Q: What does PBEsol give for Hg substituting for In in InCu3O2 (R-3m) (1 in 4) (remark: doubtful)?
A: The volumetric strain based on volume per atom is 0.537 %.

Task: estimate the r2SCAN result for chlorine substituting for sulfur (Cl_S) in cubic Li₃NbS₄ (P4̄3m) (on 1 of 16 sublattice sites) (remark: doubtful).
Answer: volumetric strain based on volume per atom -0.306 %

Q: What does r2SCAN give for gallium substituting for silicon (Ga_Si) (site 3 of 4) in tetragonal ordered Sn₀.₁₂₅Si₀.₈₇₅ (P4̄m2) (14.3% Ga substitution) (remark: doubtful)?
A: The volumetric strain based on volume per atom is 1.986 %.

Q: What does PBEsol give for cesium substituting for barium (Cs_Ba) in trigonal BaSn₂ (P3̄m1) (11.1% Cs substitution) (remark: doubtful)?
A: The volumetric strain based on volume per atom is 1.478 %.